Computed values

## wurtzite GaN (space group P6₃mc), nitrogen–gallium divacancy (V_N–V_Ga), charge +3, spin 3/2, about Cs symmetry, nucleus: N with 3 Ga at 1.93 to 1.94 Å, with the most spin, mean of 3 alike
PBEsol on HSE06 geometries results
remark: a state with opposed spins is lower; the ground state is unsure
isotropic hyperfine parameter A_iso of ¹⁴N: 7.76 MHz
axial part b of the ¹⁴N hyperfine interaction (A∥ = a_iso + 2b): 10.1 MHz
¹⁴N nuclear quadrupole coupling constant: 2.84 MHz
net spin within the atom's Voronoi cell: 0.693 electrons

## β-Si₃N₄, vacancy–C complex (V_N–C_N), charge +1, spin 1/2, on the N site with 3 Si at a mean 1.74 Å and the N site with 3 Si at a mean 1.74 Å, about C1 symmetry, nucleus: N with 3 Si at 1.72 to 1.74 Å, 2.8 Å from the atom with the most spin
PBEsol on HSE06 geometries results
remark: this charge is never the stable one
isotropic hyperfine parameter A_iso of ¹⁴N: 6.00 MHz
axial part b of the ¹⁴N hyperfine interaction (A∥ = a_iso + 2b): 1.72 MHz
¹⁴N nuclear quadrupole coupling constant: -1.93 MHz
net spin within the atom's Voronoi cell: 0.033 electrons

## sinoite (Si₂N₂O), vacancy–Al complex (V_N–Al_Si), charge +1, spin 1/2, about C1 symmetry, nucleus: N with 3 Si at 1.69 to 1.74 Å, 1.69 Å from the atom with the most spin
DD-PBE0 on HSE06 geometries results
remark: this charge is never the stable one; not fully relaxed
isotropic hyperfine parameter A_iso of ¹⁴N: 13.0 MHz
axial part b of the ¹⁴N hyperfine interaction (A∥ = a_iso + 2b): 2.86 MHz
¹⁴N nuclear quadrupole coupling constant: -2.28 MHz
net spin within the atom's Voronoi cell: 0.053 electrons

## wurtzite AlN, C interstitial defect, charge 0, spin 1, about Cs symmetry, nucleus: N with 4 Al at 1.86 to 1.90 Å, 2.98 Å from the atom with the most spin, mean of 2 alike
hybrid DFT (HSE06) results
remark: the ground state is unsure
isotropic hyperfine parameter A_iso of ¹⁴N: 4.70 MHz
axial part b of the ¹⁴N hyperfine interaction (A∥ = a_iso + 2b): 0.79 MHz
¹⁴N nuclear quadrupole coupling constant: -0.46 MHz
asymmetry of the EFG tensor: 0.53
net spin within the atom's Voronoi cell: 0.029 electrons
s-orbital spin population in the atom's PAW sphere: 0.003 electrons